{"formula": "GaZnPS", "sg": "Pmm2", "xc": "HSE06+D3", "computed energy band gap [eV]": 1.75}